Q: What does r2SCAN+rVV10 give for the 1T-zirconium ditelluride(0001) surface (P3̄m1, trigonal)?
A: The surface formation energy is 0.18 J/m².

Q: What does r2SCAN+rVV10 give for the Na₂Mo₃Te₄(100) surface (P1̄, triclinic)?
A: The surface formation energy is 0.38 J/m².

Task: estimate the r2SCAN result for the Zn₂AlPN₄(103) surface (I4̄, tetragonal) (remark: may be polar).
Answer: surface formation energy 2.68 J/m²

Q: What does r2SCAN give for the Ti₂Cu₂O(112̄2) surface (P3̄m1, trigonal)?
A: The surface formation energy is 1.31 J/m².

Task: estimate the r2SCAN result for the (010) surface of KLi2P (Pmmn).
Answer: surface formation energy 0.45 J/m²

Task: estimate the r2SCAN result for the (101̄2) surface of ThC (thorium monocarbide) (P6₃/mmc, hexagonal).
Answer: surface formation energy 1.17 J/m²

Task: estimate the r2SCAN result for the HgZr₄N₃(101̄0) surface (P6₃/mmc, hexagonal).
Answer: surface formation energy 1.82 J/m²

Q: What does r2SCAN give for the (110) surface of Co5SiB2 (I4/mcm)?
A: The surface formation energy is 2.48 J/m².

Q: What does r2SCAN give for the Co₁₂Pt₁₇(211) surface (I4̄3m, cubic)?
A: The surface formation energy is 2.06 J/m².

Q: What does r2SCAN give for the YNi₂Si₂(001) surface (I4/mmm, tetragonal) (nonmagnetic calculation)?
A: The surface formation energy is 1.89 J/m².

Task: estimate the r2SCAN result for the Ca₃YSc₈O₁₆(100) surface (Pm, monoclinic).
Answer: surface formation energy 1.22 J/m²

Task: estimate the r2SCAN result for the NaBa₁₂Ag₆(111) surface (Im3̄, cubic).
Answer: surface formation energy 0.39 J/m²

Task: estimate the r2SCAN result for the Li₃Zn₄NbS₈(103) surface (P4̄, tetragonal).
Answer: surface formation energy 0.47 J/m²

Q: What does r2SCAN give for the AgHg₂GaS₄(101) surface (I4̄2m, tetragonal)?
A: The surface formation energy is 0.29 J/m².

Q: What does r2SCAN give for the CrZr₂VN₄(401̄) surface (Cm, monoclinic)?
A: The surface formation energy is 1.63 J/m².

Task: estimate the r2SCAN+rVV10 result for the RuOsTe₄(100) surface (P2₁/c, monoclinic).
Answer: surface formation energy 1.23 J/m²